Ca2Nb2O7 (Fd-3m), Ag substituting for Ca, 1 in 8 by GW (G₀W₀@HSE06) => computed energy gap between occupied and unoccupied states 2.560 eV
MgZnRhO4 (Imma), In substituting for Zn, 1 in 4 by DFT-r2SCAN => substitutional energy -0.80 eV
triclinic YAg9Bi2 (P-1) by DFT-PBEsol => D(E) averaged from about 0.4 eV below to about 0.4 eV above EF 0.446 states/eV per atom
4H-SiC (P63mc), Zn substituting for Si (site 2 of 2), 1 in 16 by DFT-PBEsol (remark: doubtful) => substitutional energy 4.24 eV
monoclinic Ag3Al5 (P2/m), neutral Al-on-Ag antisite (next to 5 Ag and 7 Al), 32-atom simulation cell by optB88-vdW => D(E) averaged from about 0.4 eV below to about 0.4 eV above EF 0.309 states/eV per atom
triclinic Ga8Se3S5 (P1), neutral S-on-Se antisite (site 1 of 3), 32 atoms per supercell, pure elements as reference by rVV10 => ΔEf -0.45 eV
tetragonal BaAl2Sn2 (P4/nmm), neutral Ba vacancy, 30 atoms per supercell, pure elements as reference by DFT-HSE06 (remark: doubtful: it includes the strain energy of another functional's geometry) => ΔEf 2.68 eV
triclinic Hf5In2 (P-1), Zn substituting for In, 1 out of 8 by DFT-HSE06 => D(E) averaged from about 0.4 eV below to about 0.4 eV above EF 0.706 states/eV per atom
PdAu3Cu2In3 (P-62m), (10-10) surface, 6.6 Å film by r2SCAN+SOC (remark: doubtful: it includes the strain energy of another functional's geometry) => E_surf 1.05 J/m^2
tetragonal K2NaLiTe2 (P-4m2) by SCAN (remark: doubtful) => direction-averaged hole mass mh (harmonic mean) 0.763 mₑ
monoclinic Y6TaNbO14 (C2) by DFT-r2SCAN => average volume per atom 13.3 Å³/atom
rhombohedral RhCo3Sb12 (R-3), neutral Sb-on-Co antisite, 32-atom simulation cell by DFT-HSE06 => computed energy gap between occupied and unoccupied states 0.000 eV